Within r²SCAN, an In atom (bonded to 6 O; to 5 O without the defect; 2.50 Å from the defect) at interstitial H (charge -1; as a hydroxyl; nearest metals In at 2.5 Å, In at 2.7 Å, Zn at 2.7 Å, In at 2.7 Å and In at 2.9 Å) in amorphous InGaZnO4 with a low mass density of 5.53 g cm⁻³ (remark: not checked against measurements; a learned potential made the glass; metals trap two of the electrons, and in HSE06 such forms are almost never as stable as charge +1; includes a lasting rearrangement of the glass; without the cell's charged background, about 0.2 eV higher per unit of positive charge; with the core hole its sign may differ) is found to have an initial-state chemical shift of the In 1s binding energy from its mean in the defect-free film of -0.37 eV and an In 1s BE shift (initial state only, same atom, defective minus pristine) of -0.33 eV.